Calculated properties

crystal & symmetry & case & theory & distance between the Au-Au neighbours that the load stretches most (at 0% shear strain) [Å] & distance between the Au-Au neighbours that the load stretches most (at 1.4% shear strain) [Å] & distance between the Au-Au neighbours that the load stretches most (at 3.5% shear strain) [Å] & distance between the Au-Au neighbours that the load stretches most (at 7% shear strain) [Å] & distance between the Au-Au neighbours that the load stretches most (at 10.5% shear strain) [Å] & distance between the Au-Au neighbours that the load stretches most (at 12.2% shear strain) [Å] \\
\hline
gold & #225 & (110)[1-10] shear loading, all other σ_ij = 0 & r2SCAN & 2.917 & 2.927 & 2.944 & 2.978 & 3.016 & 3.035 \\